With PBEsol (partly with r2SCAN force constants) + T-matrix and Boltzmann transport, we obtain for P incorporated on the Al sublattice in aluminum nitride (AlN) (charge +2, no free-carrier scattering, 1e20 defects/cm³, averaged over directions) (remark: the same calculation in r2SCAN missed its lab check on dopants that give free carriers; the defect's scattering is probably a little low) a lattice thermal conductivity at 300 K (with only the defect's force-constant change) of 233 W/(m K).
With DFT (r2SCAN), we obtain for an In atom (bonded to 5 O; to 6 O without the defect; 2.58 Å from the defect) at an O vacancy (charge +2; the missing O was bonded to 3 In and 1 Ga; nearest metals In at 2.2 Å, Ga at 2.3 Å, In at 2.5 Å, In at 2.6 Å and Ga at 3.8 Å) in amorphous In-Ga oxide (In:Ga = 1:1) (remark: such values missed their lab check, which had only other elements; a learned potential made the glass) a quadrupole coupling C_Q of ¹¹⁵In of 265 MHz and a field-gradient asymmetry η of 0.11.
Calculations on hydroxylated monoclinic HfO2(-111) (2.3 terminal OH and 2.3 bridging OH per nm²) with adsorbed HfBr4 (coverage 0.76 per nm², intact) with RPBE-D3//r2SCAN+rVV10 (remark: not checked against measurements; at best metastable, as a reacted form is lower in r2SCAN+rVV10; a bond of the surface opens) yield an adsorption energy (negative if bound) of -2.10 eV.
Calculations on L12 LaSn3 (Pm-3m) (r2SCAN structure) with r2SCAN + Boltzmann transport with a constant mean free path (remark: this method missed its lab check) yield an apparent carrier density from the size of the mean Hall coefficient at 295 K of 6.57 ×10²² cm⁻³ and a Hall mobility at 295 K per nm of mean free path of 0.995 cm²/(V s).
Calculations on [Sc(OH)2(H2O)4]⁺(aq) = [Sc(OH)3(H2O)3](aq) + H⁺(aq) with DLPNO-CCSD(T)/CBS//B3LYP-D4 plus ωB97M-V/SMD solvation with no outer waters and a literature proton hydration energy (remark: the same calculation in ωB97M-V/SMD missed its lab check; the method's mean absolute error on like measurements is 4.4 log units; a structure keeps a stray imaginary mode) yield a pKa at 25 °C of 8.6.
Calculations on the reaction HfCp(NMe2)3 → Hf(C5H5)(NMe2)2* + NMe2* (HfCp(NMe2)3 = (cyclopentadienyl)tris(dimethylamido)hafnium) at a full inhibitor layer of butylphosphonic acid (bound by BuPO3H2 → PC4H10O3* + ½ H2; 5.4 per nm²) on Cu(111) (clean surface) (1.48 nm² cell) with r2SCAN+rVV10 (remark: not checked against measurements; a surface atom is drawn up, over an unknown barrier; from a constrained structure, not a true saddle; its electronic state is in doubt; the inhibitors move aside, over an unknown barrier) yield a transition-state energy (relative to the separated reactants) of 3.27 eV, an activation barrier (from the adsorbed state) of 3.85 eV and a shift of the transition-state energy by the inhibitor (inhibited less uninhibited surface, each at its best site) of 4.04 eV.
Calculations on a Zr atom (bonded to 3 N and 5 C, and to O of the surface) of intact adsorbed ZrCp(NMe2)3 on clean MgO(100) slab (coverage 0.71 per nm²) with PBEsol ΔSCF on r2SCAN+rVV10 geometries (remark: its lab check passed, but had no case like this; its calibration, in a metal, may not carry over; a bond of the surface opens; less sure for a transition metal in a compound) yield a core-level Zr 3d5/2 binding energy (from the vacuum level of the adsorbate-free surface, calibrated to one measured line) of 185.30 eV.
With DFT-PBEsol, we obtain for Ga2O3 (C2/m) (β-gallia-type structure, axes b < c < a, β = 104°, in shear on (100) along [011], other stresses relaxed) a true shear stress (at 1.4% shear strain) of 1.09 GPa, a true shear stress (at 3.5% shear strain) of 2.76 GPa, a true shear stress (at 7% shear strain) of 5.57 GPa, a true shear stress (at 10.5% shear strain) of 8.35 GPa, a true shear stress (at 14% shear strain) of 11.1 GPa and a true shear stress (at 17.5% shear strain) of 13.7 GPa.